Within SCAN, Ti3TaN [Pm-3m] (on the lattice of Hf3TaN) is found to have a calculated band gap E_g of 0.00 eV.

the copper tin telluride Cu₂SnTe₃ [#44] was studied in r2SCAN meta-GGA, where its longest center-to-vertex distance in the Te coordination polyhedron equals 2.865 angstrom.

AlBGaP₃ [#156] was studied in r2SCAN meta-GGA, where its min. optical phonon freq. at Γ (imag. as negative) equals 90.61 cm^-1, its mean phonon thermal conductivity κ_ph at a temperature of 300 K equals 26.54 W/m·K, its lattice contribution to the thermal conductivity normal to the c axis at 300 K equals 28.21 W/m·K, its lattice contribution to the c-axis thermal conductivity at 300 K equals 23.20 W/m·K and its average κ_L at 300 K (isotopically pure) equals 27.21 W/m·K.

BaSrAu2 [P4/mmm] was studied in r2SCAN meta-GGA, where its (ρλ)_c equals 14.41 10⁻¹⁶ Ω m².